* NaAgCl2 in P-4m2: RPA@r2SCAN (remark: doubtful: it includes the strain energy of another functional's geometry) energy of formation -1.3 eV per atom
* RbAgGaF5 in Pmmm: DFT (LDA) energy of formation -2.4 eV per atom
* monoclinic AsSbTe3 in Cm, #8: optB86b-vdW (remark: doubtful: it includes the strain energy of another functional's geometry) energy of formation 0.0 eV per atom
* cubic FeGaIrSc in F-43m, #216: MACE-MPA-0 (machine-learned potential) energy of formation -0.5 eV per atom
* rhombohedral HgSTe4Zn4 in R3m, #160: SOGGA energy of formation -0.3 eV per atom
* L21 Co2MnTi: RPA@PBEsol (remark: doubtful: it includes the strain energy of another functional's geometry) energy of formation -0.3 eV per atom
* Ba4SiGeO4Se4 in Pm: DFT-PBEsol energy of formation -2.1 eV per atom
* monoclinic AlGaTi10 in C2/m, #12: r2SCAN+SOC (remark: doubtful: it includes the strain energy of another functional's geometry) energy of formation -0.2 eV per atom
* rhombohedral PtTe in R3m, #160: TM energy of formation -0.2 eV per atom
* tetragonal Mo4PdSi5 in P4/mmm, #123: r2SCAN+SOC energy of formation -0.1 eV per atom
* HfZrGa in P63/mmc: hybrid DFT (HSE06) energy of formation -0.4 eV per atom
* ZrPd2In in P63/mmc: DFT-PBEsol energy of formation -0.7 eV per atom
* trigonal AuGaPd2Sn in P3m1, #156: optB88-vdW energy of formation -0.3 eV per atom
* tetragonal GeNbPd in I4/mmm, #139: DFT (r2SCAN) energy of formation -0.4 eV per atom
* orthorhombic Cu2InLa2 in Immm, #71: DFT-PBEsol energy of formation -0.3 eV per atom
* orthorhombic GeLi2O3 in P212121, #19: SevenNet-0 (machine-learned potential) energy of formation -1.9 eV per atom
* hexagonal GeHfPt in P63mc, #186: hybrid DFT (HSE06) (remark: doubtful: it includes the strain energy of another functional's geometry) energy of formation -1.1 eV per atom
* cubic NbPt3 in Pm-3m, #221: PET-OMAD-S (machine-learned potential) energy of formation -0.5 eV per atom
* tetragonal Ag2BrCl3Na2 in P4/mmm, #123: r2SCAN+D3(BJ)-ATM energy of formation -1.4 eV per atom
* hexagonal B6Hf2Sc in P6/mmm, #191: DFT-PBEsol energy of formation -1.0 eV per atom
* D022 Pt3Ta in I4/mmm, #139: r2SCAN+rVV10 energy of formation -0.8 eV per atom
* Li3Ga in Fm-3m: SevenNet-l3i5 (machine-learned potential) energy of formation -0.2 eV per atom
* tetragonal Ge2PtSiSr in I4mm, #107: SevenNet-0 (machine-learned potential) energy of formation -0.7 eV per atom
* tetragonal Ir2LaTa2 in I4/mmm, #139: TM energy of formation -0.5 eV per atom
* tetragonal Bi3Mg4Rb in P4/mmm, #123: hybrid DFT (HSE06) (remark: doubtful: it includes the strain energy of another functional's geometry) energy of formation -0.5 eV per atom
* tetragonal CaLa2NSb in P4/mmm, #123: SG4 energy of formation -1.1 eV per atom
* triclinic Al2Au2SSe3 in P1, #1: WC (remark: doubtful: it includes the strain energy of another functional's geometry) energy of formation -0.5 eV per atom
* rhombohedral CoCuRu2 in R-3m, #166: DFT-PBEsol energy of formation 0.2 eV per atom
* Pb2TiSiO6 in P4/mmm: DFT (r2SCAN) energy of formation -2.3 eV per atom
* cubic CuMoTi2 in Fm-3m, #225: DFT-PBEsol energy of formation -0.1 eV per atom
* orthorhombic Ba2CuPdSn6 in Amm2, #38: DFT-PBEsol energy of formation -0.6 eV per atom
* tetragonal CaGeNiSi2 in I4mm, #107: SCAN (remark: doubtful: it includes the strain energy of another functional's geometry) energy of formation -0.5 eV per atom